Calculated properties

## trigonal HfZr₂N₃ [P3̄m1], (101̄0) surface, 8.3 Å thick film
PBEsol results
nearest-neighbor distance averaged over all atoms: 2.140 angstrom
separation of the film's two opposite outermost atomic planes: 7.032 angstrom
shortest nearest-neighbor distance: 2.021 angstrom

## rhombohedral ordered InAs₀.₆Sb₀.₄ [R3m], (112̄0) surface, 8.9 Å thick film
PBEsol results
nearest-neighbor distance averaged over all atoms: 2.663 angstrom
separation of the film's two opposite outermost atomic planes: 7.685 angstrom
shortest nearest-neighbor distance: 2.613 angstrom

## CsCNS, (100)-oriented film, t ≈ 8 Å, outermost S atoms replaced with O
PBE results
nearest-neighbor distance averaged over all atoms: 1.761 angstrom
vertical distance between the top and bottom atoms: 5.996 angstrom
substituent–host nearest-neighbor distance in the film: 1.228 angstrom

## tetragonal HfZrCrN₃ [I4mm], (110) surface, 4.5 Å thick film
PBE results
nearest-neighbor distance averaged over all atoms: 2.131 angstrom
separation of the film's two opposite outermost atomic planes: 2.356 angstrom
shortest nearest-neighbor distance: 2.108 angstrom

## SnPtS4 [C2/m], sheet, 1 layer
PBE+D3(BJ) results
nearest-neighbor distance averaged over all atoms: 2.430 angstrom
vertical distance between the top and bottom atoms: 2.828 angstrom
a-axis lattice constant: 3.603 angstrom
b lattice parameter: 6.223 angstrom

## orthorhombic indium(I) chloride (InCl) [Cmcm], (001) surface, 6.8 Å thick film
r2SCAN results
nearest-neighbor distance averaged over all atoms: 2.778 angstrom
separation of the film's two opposite outermost atomic planes: 4.207 angstrom
shortest nearest-neighbor distance: 2.676 angstrom

## TiGe₃S₄Se₄, two-dimensional structure
PBEsol results
nearest-neighbor distance averaged over all atoms: 2.432 angstrom
vertical distance between the top and bottom atoms: 2.955 angstrom
a-axis lattice constant: 6.964 angstrom
average distance from Ti to its 6 nearest neighbors: 2.488 angstrom
average distance from Ge to its 6 nearest neighbors: 2.490 angstrom

## nickel diphosphide (NiP₂), (001)-oriented film, t ≈ 14 Å, outermost P atoms replaced with S
PBEsol results
nearest-neighbor distance averaged over all atoms: 2.193 angstrom
vertical distance between the top and bottom atoms: 12.11 angstrom
substituent–host nearest-neighbor distance in the film: 2.163 angstrom